DFT results

1. reaction Mo((CH3)3CNH)((CH3)3CN)N* → Mo((CH3)3CN)2N* + H* on Mo/N-terminated β-Mo2N(001): RPBE//rev-vdW-DF2 (remark: this method puts whole depositions too far uphill; the program warned about an electronic state) reaction energy (each species adsorbed separately) 0.28 eV
2. clean Al-adatom AlN(000-1)-(2×2) surface, reaction Al(CH3)3(g) → Al(CH3)2* + CH3* (dissociative adsorption; Al(CH3)2 goes to the N rest atom and CH3 to the Al adatom) at an adatom and the nearest rest atom (bare Al and bare N), in-plane supercell area 1.00 nm²: ωB97M-V//r2SCAN+rVV10 (remark: not checked against measurements; other bonds change too) reaction energy (from the separated reactants to the product) -5.75 eV
3. reaction H2* → 2 H* on Al-terminated Al3Ta(110) precovered with 21.5 H per nm², slab cell with a surface area of 1.4 nm²: optB88-vdW//rev-vdW-DF2 (remark: not checked against measurements; the layer rearranges into a higher form than its reference, and a lower one may exist; the layer is metastable; the products may have a lower form, or attract) reaction energy (each species adsorbed separately) 0.70 eV
4. reaction Al(MeCp)Cl2* → Al(MeCp)Cl* + Cl* on Al-terminated D023-ZrAl3(110): RPBE//rev-vdW-DF2 (remark: this method puts whole depositions too far uphill) reaction energy (each species adsorbed separately) -0.13 eV
5. the reaction SiHN(C(CH3)(NCH3))(CH3)* → Me-amd* + SiH* on Co/Si-terminated CoSi2(110), Me-amd: N,N'-dimethylacetamidinate: optB88-vdW//rev-vdW-DF2 (remark: not checked against measurements) reaction energy (each species adsorbed separately) -0.41 eV
6. the reaction SiHBr3* → SiHBr2* + Br* on Mo/Si-terminated tetragonal MoSi2(110): optB88-vdW//rev-vdW-DF2 (remark: not checked against measurements) reaction energy (each species adsorbed separately) -0.38 eV
7. La2O3 (amorphous), reaction La-O + H2O → La-OH + H-O of one molecule with one La-O bond, minimum from a search over such bonds: rev-vdW-DF2 on r2SCAN+rVV10 geometries (remark: the same calculation in r2SCAN+rVV10 missed its lab check on reaction energies; a learned potential made the glass; the search is unsure in glasses with a metal; the attacked bond doesn't fully break) reaction energy (from the free gas and the empty glass, negative if favourable) -1.89 eV
8. HCl(ads) → Cl(ads) + H(ads) on Al/Rh-terminated RhAl(110) with a preadsorbed O coverage of 8.9 nm⁻², slab cell with a surface area of 1.01 nm²: rev-vdW-DF2 (remark: not checked against measurements; the surface itself rearranges; an adsorbed state may be short-lived; only a state on top of the layer, and a chemisorbed one may have been missed; may include a further rebuilding of the surface) reaction energy (each species adsorbed separately) -1.20 eV
9. HCHO* dissociating into HCO* and H* on Mo (110) precovered with 1.1 methylbenzene per square nanometre, slab cell with a surface area of 1.75 nm²: rev-vdW-DF2 (remark: not checked against measurements) reaction energy (each species adsorbed separately) -0.47 eV
10. SiH2I* dissociation into SiH2* + I* on ScSi(010) (Sc/Si termination, c < a < b setting): rev-vdW-DF2 (remark: not checked against measurements; a bond is so stretched that an adsorbate may be little more than its pieces) reaction energy (each species adsorbed separately) -0.73 eV
11. the reaction CO2* → CO* + O* on Si-terminated ZrSi2(021) (axes c < a < b): RPBE//rev-vdW-DF2 (remark: not checked against measurements) reaction energy (each species adsorbed separately) -1.17 eV
12. TiN(111), with a full layer of NH in the places of the next N, etch step *NH + HF(g) → F (on 1 Ti) + *NH-H (HF splitting its H-F bond), 0.93 nm² slab cell: RPBE//r2SCAN+rVV10 (remark: not checked against measurements; a surface atom is also pulled from its site) reaction energy (from the separated reactants to the product) -0.36 eV